Computed values

Crystal & Space group & Theory & Result \\
\hline
Sn2PuF8 & C2/m & r2SCAN+rVV10 & E_above_hull 81 meV per atom; atomisation energy per atom 4.71 eV atom⁻¹; volumetric mass density 5.95 g/cm^3; ΔEf with SOC -3.101 eV atom⁻¹ \\
Zn10Ag2Ca & Fmmm & r²SCAN & N_3d(EF) of Ca in states/(eV·Ca atom) 0.95; N_4d(EF) of Ag in states/(eV·Ag atom) 0.048; N_3d(EF) of Zn in states/(eV·Zn atom) 0.007 \\